{"compound": "3R-MoS2", "space_group": "R3m", "system": "two-dimensional structure, 1-layer", "method": "SCAN", "mh* (harmonic average over directions) [m₀]": 0.550}
{"compound": "Au6SbAsS6", "space_group": "R3", "method": "LAK", "mh* (harmonic average over directions) [m₀]": 0.695}
{"compound": "MgZnSe2", "space_group": "P3m1", "method": "revPBE+D3", "mh* (harmonic average over directions) [m₀]": 0.366}
{"compound": "YScAl4N6", "space_group": "Pm", "method": "mBJ", "mh* (harmonic average over directions) [m₀]": 0.803}
{"compound": "Y2Ga2AlInN6", "space_group": "P1", "method": "r²SCAN+D3(BJ)-ATM", "mh* (harmonic average over directions) [m₀]": 1.440}
{"compound": "CuAgAl2S4", "space_group": "I-4", "method": "DFT (LDA)", "mh* (harmonic average over directions) [m₀]": 0.763, "modulus of rigidity (Hill average) [GPa]": 27.20, "Young's modulus (Voigt–Reuss–Hill average) [GPa]": 73.97, "maximum zone-centre vibrational frequency of the computational cell [cm-1]": 463.7, "Hill-averaged Poisson ratio": 0.359, "longitudinal sound speed in the polycrystalline material [km/s]": 5.670}
{"compound": "Y4Hf3ZrO14", "space_group": "R-3m", "method": "PW91", "remark": "doubtful", "mh* (harmonic average over directions) [m₀]": 0.783}
{"compound": "In6Ga2Te3Se5", "space_group": "Pm", "method": "r²SCAN+D3(BJ)", "mh* (harmonic average over directions) [m₀]": 0.216}